Rb2NiRh3F12 (space group R-3m, No. 166) | r2SCAN+U | number of 2p electrons per fluorine atom in filled states 5.6 | centre of gravity of the occupied F 2p states with respect to the Fermi energy -6.22 eV
LaCo (space group P63/mmc, No. 194) | r2SCAN | formation energy per atom -0.1 eV per atom
Rh2Zn4GeSi (space group P-6m2, No. 187) | r2SCAN | density of states at the Fermi energy 0.17 per eV per atom
Sr2InSnSe5 (space group Cmc21) | r2SCAN+rVV10 | ρ × λ (worst axis) 142 ×10⁻¹⁶ Ω m²
Zr4CoNi (space group I422, No. 97) | r2SCAN | cell volume per atom 18 A^3/atom
RbBeI3 (space group C2/m, No. 12) | r2SCAN+rVV10 | energy above the convex hull 6 meV per atom | cohesive energy per atom 2.91 eV per atom | ρ 4.21 g/cm³ | DFT+SOC formation energy -1.079 eV per atom
Ba2Au4Ga3Sb (space group P-4m2, No. 115) | r2SCAN | cell volume per atom 24 A^3/atom
CrRh6Zn (space group P4/mmm, No. 123) | r2SCAN | number of 3d electrons per chromium atom in filled states 4.9 | centre of gravity of the occupied Cr 3d states with respect to the Fermi energy -2.38 eV | number of 4d electrons per rhodium atom in filled states 8.3 | centre of gravity of the occupied Rh 4d states with respect to the Fermi energy -2.83 eV | number of 3d electrons per zinc atom in filled states 10 | centre of gravity of the occupied Zn 3d states with respect to the Fermi energy -7.09 eV
Sc2RuGa (space group P4/mmm, No. 123) | r2SCAN | avg. Bader vol. (Sc) 10.8 Å³ | avg. Bader vol. (Ru) 25.5 Å³ | avg. Bader vol. (Ga) 22.3 Å³
NaInOSe (space group Pmc21) | r2SCAN shifted to the HSE06 gap | direct-transition absorption onset at α = 1 × 10⁴ cm⁻¹ 2.84 eV | calculated absorption edge offset above Eg 0.16 eV | direct-transition absorption onset at α = 10 × 10⁴ cm⁻¹ 3.49 eV | direct absorption coefficient at 589 nm 0.00 per μm | ideal solar cell efficiency for a 0.5 μm thick absorber with direct absorption only 6.2 %
Li2AgThCl8 (space group P-1, No. 2) | r2SCAN+rVV10 | Ag-site μ_spin magnitude (incl. SOC) 0.36 μ_B
HgGe2I4 (space group R-3m, No. 166) | r2SCAN+rVV10 | number of 5d electrons per mercury atom in filled states 10 | centroid of the occupied Hg 5d PDOS (E_VBM = 0) -4.63 eV | number of 4s electrons per germanium atom in filled states 2.0 | centroid of the occupied Ge 4s PDOS (E_VBM = 0) -6.71 eV | number of 4p electrons per germanium atom in filled states 1.9 | number of 5p electrons per iodine atom in filled states 5.1
Mg8Au2Sn (space group Cm, No. 8) | r2SCAN | minimum Mg–Au interatomic distance 2.73 Å | minimum Mg–Sn interatomic distance 2.88 Å
BaMgCu2 (space group P63/mmc, No. 194) | r2SCAN | density of states at the Fermi energy 0.57 per eV per atom
SrAuO2 (space group C2/m, No. 12) | r2SCAN | bulk modulus B0 92 GPa
Na2In2SnSe6 (space group C2/m, No. 12) | r2SCAN+rVV10 | cell volume per atom 25 A^3/atom
Na2SrCeF8 (space group I-4m2, No. 119) | r2SCAN | hole effective mass mh* in the (001) plane 4.7 m_0 | c-axis hole effective mass 3.9 m_0
monoclinic TlReO4 | r2SCAN | formation energy per atom -1.7 eV per atom
La2Ag (space group I4/mmm, No. 139) | r2SCAN (remark: metallic, and in good metals electrons carry most of the heat) | B/G 1.88 | longitudinal wave velocity 3.05 km/s | transverse wave speed cT 1.70 km/s | average speed of sound 1.89 km/s | Debye characteristic temperature 179 K | theoretical minimum κL 0.36 W/(m K)
LaPd4Sb (space group Cmmm) | r2SCAN | avg. Bader vol. (La) 21.5 Å³ | avg. Bader vol. (Pd) 18.7 Å³ | avg. Bader vol. (Sb) 20.8 Å³
KAgIBr6 (space group P1) | r2SCAN+rVV10 shifted to the HSE06 gap | n∞ 3.39 | ion-clamped dielectric constant 11.5 | index of refraction at 589 nm 2.17 | long-wavelength birefringence 3.055 | birefringence at 589 nm 1.840 | direct-transition absorption onset at α = 1 × 10⁴ cm⁻¹ 1.06 eV
Hg3ZrSe2Cl6 (space group P-3m1, No. 164) | r2SCAN+rVV10 | Zr-site Vzz 0.91 ×10²¹ V/m² | ηQ(Zr) 0.00 | Zr quadrupolar coupling constant CQ (absolute value) 3.88 MHz | highest Zr NQR frequency 1.16 MHz | Se-site Vzz -11.0 ×10²¹ V/m² | ηQ(Se) 0.00
Cs2Tl2MnCl6 (space group C2/m) | r2SCAN+U+rVV10 | magnetization M 0.5 μB/atom
Rb3VO3S (space group P21/m) | r2SCAN | formation energy per atom -2.2 eV per atom
Nd4Sb3 (space group I-43d, No. 220) | r2SCAN+rVV10 | Nd-5d N(EF) per eV per Nd atom 1.46 | Sb-5s N(EF) per eV per Sb atom 0.010 | Sb-5p N(EF) per eV per Sb atom 0.19
BaPd6In4 (space group P-6m2) | r2SCAN | minimum Pd–In interatomic distance 2.70 Å | minimum Ba–In interatomic distance 3.43 Å
SrZnPdF6 (space group P312, No. 149) | r2SCAN | effective density of states for holes at room temperature 7.8e+20 cm⁻³ | ΔE to next VB (same spin) 0.00 eV | magnitude of the VBM offset between spin channels 0.41 eV
AlTiN2 (space group P4/mmm) | r2SCAN | real part of the dielectric function at 633 nm -2.2 | ε″(633 nm) 0.71
Bi6CrO12 (space group R-3, No. 148) | r2SCAN | avg. Bader vol. (Bi) 18.2 Å³ | avg. Bader vol. (Cr) 6.3 Å³ | avg. Bader vol. (O) 13.6 Å³
FrTlCl3 (space group R-3) | r2SCAN+rVV10 | energy above the convex hull 5 meV per atom | ρ 5.21 g/cm³ | DFT+SOC formation energy -1.578 eV per atom
Zr3Pd3Al2 (space group P63/mcm, No. 193) | r2SCAN | CIE 1976 lightness 80 | CIELAB red-green coordinate a* 0.00 | b* coordinate in CIELAB colour space 3 | chroma in the CIE L*a*b* colour space 3
Sc4Au5Zn (space group P4/mmm) | r2SCAN | ρ × λ (worst axis) 22.9 ×10⁻¹⁶ Ω m²